Computed values

Compound, Method, Remark, Result
Zr diffusion along the (11-21)[1-100] symmetric tilt grain boundary in hcp Ru, PBEsol, the same calculation in r2SCAN missed its lab check, "sum of migration energy along [1-100] and any defect formation energy 3.41 eV; sum of migration energy along [11-2-6] and any defect formation energy 3.41 eV; activation energy difference relative to bulk diffusion, along the easiest direction -1.61 eV; segregation-corrected activation energy difference, Qgb + E_seg − Q_bulk (easiest direction) -2.17 eV"
Pt diffusing along the Σ11 (113)[1-10] STGB of fcc Ir, r²SCAN, this method missed its lab check, "sum of migration energy along [1-10] and any defect formation energy 2.64 eV; sum of migration energy along [33-2] and any defect formation energy 3.72 eV; activation energy difference relative to bulk diffusion, along the easiest direction -1.52 eV; segregation-corrected activation energy difference, Qgb + E_seg − Q_bulk (easiest direction) -1.69 eV"